Q: What does RPBE ΔSCF on r2SCAN+rVV10 geometries give for a surface Ru atom (bonded to 9 Ru, and to O of the adsorbate; level with the adsorbate-free surface's top heavy atom) beside intact adsorbed tBuOH on bare Ru(0001) (coverage 0.99 per nm²) (remark: its lab check passed, but had no case like this)?
A: The E_B(Ru 3d5/2) (E_F = 0, calibrated to one experimental line) is 279.81 eV and the Ru 3d5/2 core-level shift with respect to the substrate line is -0.19 eV.

Task: estimate the r2SCAN ΔSCF on r2SCAN+rVV10 geometries result for a Ru atom (bonded to H and 6 C, and to 2 Si and Ni of the surface) of intact adsorbed RuCp2 on clean NiSi(010) (Pnma setting, b the shortest axis) (coverage = 0.89/nm2) (remark: its lab check passed, but had no case like this; the thin slab distorts; the surface is metastable, as it has a lower form; partly dissociated, with a bond stretched by over 18%; its calibration, in a metal, may not carry over; less sure for a transition metal in a compound).
Answer: E_B(Ru 3d5/2) (E_F = 0, calibrated to one experimental line) 280.08 eV

Q: What does HSE06 ΔSCF on r2SCAN+rVV10 geometries give for a Ru atom (in a molecule with no bond to the surface; bonded to 10 C) of intact adsorbed RuCp2 on amorphous InGaZnO4 with 6.9 OH per nm² (coverage 0.86 per nm²) (remark: its lab check passed, but had no case like this; one small patch, and a learned potential made the glass; the surface is metastable, as it has a lower form; its calibration, in a metal, may not carry over; less sure for a transition metal in a compound)?
A: The binding energy E_b of the ruthenium 3d5/2 level with respect to the vacuum level of the surface without adsorbates (calibrated to one measured line) is 285.39 eV.